Simulation summary

## unfunctionalized RuAl(110), ordered monolayer of the thiol C11H25NS (R-SH → RS* + ½ H2, R = 11-aminoundecyl), 3.99 × 10¹⁴ molecules/cm², 1 per cell
r2SCAN+rVV10 on rev-vdW-DF2 geometries results
remark: not checked against measurements; r2SCAN+rVV10's magnetism here may be an artefact
per-molecule reaction energy ΔE_r (from the uncoated surface and gaseous reactant, ΔE_r < 0 favorable): -3.29 eV
φ (uncoated substrate): 4.81 eV

## bare rutile TiO2(110), ordered monolayer of the phosphonic acid C12H11O3P (R-PO(OH)2 → RPO3H* + H*, R = biphenyl-4-yl, H* on a surface anion), 5.23 × 10¹⁴ molecules/cm², 2 per cell
rev-vdW-DF2 results
remark: not checked against measurements; sensitive to the slab's thickness; not every molecule is bonded to the surface; protons moved, so the layer isn't quite the equation's product
per-molecule reaction energy ΔE_r (from the uncoated surface and gaseous reactant, ΔE_r < 0 favorable): -2.32 eV
reaction energy per unit area relative to the uncoated surface and gas-phase molecules (negative = favorable): -12.1 eV/nm²

## unfunctionalized AlN(10-10), ordered monolayer of the phosphonic acid C12H11O3P (R-PO(OH)2 → RPO3H* + H*, R = biphenyl-4-yl, H* on a surface anion), 3.24 × 10¹⁴ molecules/cm², 1 per cell
r2SCAN+rVV10 on rev-vdW-DF2 geometries results
remark: not checked against measurements; protons moved, so the layer isn't quite the equation's product
per-molecule reaction energy ΔE_r (from the uncoated surface and gaseous reactant, ΔE_r < 0 favorable): -7.59 eV

## bare tetragonal SrTiO3(001), TiO2-ended, ordered monolayer of the amine C8H19N (R-NH2 → RNH2*, R = octyl), 3.3 × 10¹⁴ molecules/cm², 1 per cell
r2SCAN+rVV10 on rev-vdW-DF2 geometries results
remark: not checked against measurements
per-molecule reaction energy ΔE_r (from the uncoated surface and gaseous reactant, ΔE_r < 0 favorable): -1.86 eV

## adsorbate-free monoclinic ZrO2(001) surface, ordered monolayer of the sulfonic acid C12H26O3S (R-SO3H → RSO3* + H*, R = dodecyl, H* on a surface anion), 2.48 × 10¹⁴ molecules/cm², 2 per cell
rev-vdW-DF2 results
remark: not checked against measurements; the surface may rebuild to a lower form; includes a rearrangement of the surface
per-molecule reaction energy ΔE_r (from the uncoated surface and gaseous reactant, ΔE_r < 0 favorable): -3.62 eV
reaction energy per unit area relative to the uncoated surface and gas-phase molecules (negative = favorable): -9.0 eV/nm²

## bare RuO2(110), ordered monolayer of the carboxylic acid C5H10O2 (R-COOH → RCOO* + H*, R = butyl, H* on a surface anion), 5.1 molecules per nm², 2 per cell
r2SCAN+rVV10 on rev-vdW-DF2 geometries results
remark: not checked against measurements; r2SCAN+rVV10's magnetism here may be an artefact; not every molecule is bonded to the surface; protons moved, so the layer isn't quite the equation's product; without spin, though the layer may be magnetic
per-molecule reaction energy ΔE_r (from the uncoated surface and gaseous reactant, ΔE_r < 0 favorable): -2.19 eV

## bare NiAl(110), ordered monolayer of the amine C6H7N (R-NH2 → RNH2*, R = phenyl), 3.46 molecules per nm², 2 per cell
optB88-vdW on rev-vdW-DF2 geometries results
remark: not checked against measurements
per-molecule reaction energy ΔE_r (from the uncoated surface and gaseous reactant, ΔE_r < 0 favorable): -1.12 eV

## clean wurtzite ZnO(10-10), ordered monolayer of the phosphonic acid C11H23O3P (R-PO(OH)2 → RPO3H* + H*, R = undec-10-enyl, H* on a surface anion), 2.98 × 10¹⁴ molecules/cm², 1 per cell
optB88-vdW on rev-vdW-DF2 geometries results
remark: not checked against measurements
per-molecule reaction energy ΔE_r (from the uncoated surface and gaseous reactant, ΔE_r < 0 favorable): -4.41 eV

## clean Ni(111) single-crystal surface, ordered monolayer of the alkyne C20H38 (R-C≡CH → RCC* + ½ H2, R = octadecyl), 4.81 × 10¹⁴ molecules/cm², 1 per cell
r2SCAN+rVV10 on rev-vdW-DF2 geometries results
remark: not checked against measurements
per-molecule reaction energy ΔE_r (from the uncoated surface and gaseous reactant, ΔE_r < 0 favorable): -3.41 eV
φ (uncoated substrate): 5.01 eV

## clean Ag(111) single-crystal surface, ordered monolayer of the alkyne C12H5F17 (R-C≡CH → RCC* + ½ H2, R = 1H,1H,2H,2H-perfluorodecyl), 2.32 × 10¹⁴ molecules/cm², 1 per cell
rev-vdW-DF2 results
remark: not checked against measurements
per-molecule reaction energy ΔE_r (from the uncoated surface and gaseous reactant, ΔE_r < 0 favorable): -0.66 eV
reaction energy per unit area relative to the uncoated surface and gas-phase molecules (negative = favorable): -1.5 eV/nm²
φ (uncoated substrate): 4.77 eV

## bare CoSi2(111), ending in a Si-Co-Si trilayer, ordered monolayer of the carboxylic acid C13H26O2 (R-COOH → RCOO* + ½ H2, R = dodecyl), 3.28 × 10¹⁴ molecules/cm², 2 per cell
BEEF-vdW on rev-vdW-DF2 geometries results
remark: not checked against measurements
per-molecule reaction energy ΔE_r (from the uncoated surface and gaseous reactant, ΔE_r < 0 favorable): -1.58 eV
φ (uncoated substrate): 5.37 eV

## unfunctionalized MgO(100), ordered monolayer of the carboxylic acid C13H26O2 (R-COOH → RCOO* + H*, R = dodecyl, H* on a surface anion), 3.25 × 10¹⁴ molecules/cm², 2 per cell
optB88-vdW on rev-vdW-DF2 geometries results
remark: not checked against measurements
per-molecule reaction energy ΔE_r (from the uncoated surface and gaseous reactant, ΔE_r < 0 favorable): -2.81 eV

## bare Ir(111), ordered monolayer of the phosphonic acid C2H7O3P (R-PO(OH)2 → RPO3H* + ½ H2, R = ethyl), 5.24 molecules per nm², 1 per cell
BEEF-vdW on rev-vdW-DF2 geometries results
remark: not checked against measurements; a thicker slab probably binds a little more strongly
per-molecule reaction energy ΔE_r (from the uncoated surface and gaseous reactant, ΔE_r < 0 favorable): -0.67 eV

## clean W(110) single-crystal surface, ordered monolayer of the phosphonic acid C11H23O3P (R-PO(OH)2 → RPO3H* + ½ H2, R = undec-10-enyl), 4.72 × 10¹⁴ molecules/cm², 1 per cell
r2SCAN+rVV10 on rev-vdW-DF2 geometries results
remark: not checked against measurements
per-molecule reaction energy ΔE_r (from the uncoated surface and gaseous reactant, ΔE_r < 0 favorable): -3.95 eV
φ (uncoated substrate): 5.02 eV

## clean Rh(111) single-crystal surface, ordered monolayer of the phosphonic acid C18H39O3P (R-PO(OH)2 → RPO3* + H2, R = octadecyl), 4.02 × 10¹⁴ molecules/cm², 1 per cell
BEEF-vdW on rev-vdW-DF2 geometries results
remark: not checked against measurements
per-molecule reaction energy ΔE_r (from the uncoated surface and gaseous reactant, ΔE_r < 0 favorable): -1.53 eV
φ (uncoated substrate): 5.35 eV

## clean Re(0001) single-crystal surface, ordered monolayer of the thiol C12H26S (R-SH → RS* + ½ H2, R = dodecyl), 3.81 × 10¹⁴ molecules/cm², 1 per cell
optB88-vdW on rev-vdW-DF2 geometries results
remark: not checked against measurements
per-molecule reaction energy ΔE_r (from the uncoated surface and gaseous reactant, ΔE_r < 0 favorable): -3.38 eV

## bare Pt(111), ordered monolayer of the phosphonic acid C11H23O3P (R-PO(OH)2 → RPO3H* + ½ H2, R = undec-10-enyl), 4.28 molecules per nm², 2 per cell
r2SCAN+rVV10 on rev-vdW-DF2 geometries results
remark: not checked against measurements
per-molecule reaction energy ΔE_r (from the uncoated surface and gaseous reactant, ΔE_r < 0 favorable): -1.83 eV
φ (uncoated substrate): 5.84 eV

## bare rutile SnO2(110), ordered monolayer of the carboxylic acid C12H24O2 (R-COOH → RCOO* + H*, R = undecyl, H* on a surface anion), 3.11 × 10¹⁴ molecules/cm², 2 per cell
r2SCAN+rVV10 on rev-vdW-DF2 geometries results
remark: not checked against measurements; sensitive to the slab's thickness
per-molecule reaction energy ΔE_r (from the uncoated surface and gaseous reactant, ΔE_r < 0 favorable): -3.42 eV

## unfunctionalized GaN(10-10), ordered monolayer of the carboxylic acid C7H6O2 (R-COOH → RCOO* + H*, R = phenyl, H* on a surface anion), 3.04 × 10¹⁴ molecules/cm², 1 per cell
optB88-vdW on rev-vdW-DF2 geometries results
remark: not checked against measurements
per-molecule reaction energy ΔE_r (from the uncoated surface and gaseous reactant, ΔE_r < 0 favorable): -3.96 eV

## bare WC(0001), ending in W, ordered monolayer of the amine C4H11N (R-NH2 → RNH2*, R = butyl), 3.9 × 10¹⁴ molecules/cm², 2 per cell
r2SCAN+rVV10 on rev-vdW-DF2 geometries results
remark: not checked against measurements
per-molecule reaction energy ΔE_r (from the uncoated surface and gaseous reactant, ΔE_r < 0 favorable): -1.50 eV
φ (uncoated substrate): 5.15 eV

## β-Si3N4(0001) surface with 6.0 OH/nm² and 6.0 NH/nm², ordered monolayer of the silanetriol C11H27NO3Si (O-H* + R-Si(OH)3 → O-Si(OH)2R* + H2O, R = 11-aminoundecyl), 2 × 10¹⁴ molecules/cm², 1 per cell
BEEF-vdW on rev-vdW-DF2 geometries results
remark: not checked against measurements; the silanes aren't cross-linked; the uncoated surface has a lower, rebuilt form
per-molecule reaction energy ΔE_r (from the uncoated surface and gaseous reactant, ΔE_r < 0 favorable): -1.35 eV

## hydroxylated α-Al2O3(1-102) with 4.1 μ1-OH and 4.1 bridging OH per nm², ordered monolayer of the aminosilane C8H21NSi (O-H* + R-SiMe2(NMe2) → O-SiMe2R* + HNMe2, R = butyl), 2.74 × 10¹⁴ molecules/cm², 2 per cell
optB88-vdW on rev-vdW-DF2 geometries results
remark: not checked against measurements
per-molecule reaction energy ΔE_r (from the uncoated surface and gaseous reactant, ΔE_r < 0 favorable): -1.31 eV

## unfunctionalized TiN(100), ordered monolayer of the sulfonic acid C4H10O3S (R-SO3H → RSO3* + ½ H2, R = butyl), 3.2 × 10¹⁴ molecules/cm², 2 per cell
optB88-vdW on rev-vdW-DF2 geometries results
remark: not checked against measurements
per-molecule reaction energy ΔE_r (from the uncoated surface and gaseous reactant, ΔE_r < 0 favorable): -3.28 eV

## clean Mo(110) single-crystal surface, ordered monolayer of the carboxylic acid C7H5F9O2 (R-COOH → RCOO* + ½ H2, R = 1H,1H,2H,2H-perfluorohexyl), 2.86 × 10¹⁴ molecules/cm², 1 per cell
rev-vdW-DF2 results
remark: not checked against measurements; a carboxylate has bent over, and binds through its carbon too
per-molecule reaction energy ΔE_r (from the uncoated surface and gaseous reactant, ΔE_r < 0 favorable): -2.70 eV
reaction energy per unit area relative to the uncoated surface and gas-phase molecules (negative = favorable): -7.7 eV/nm²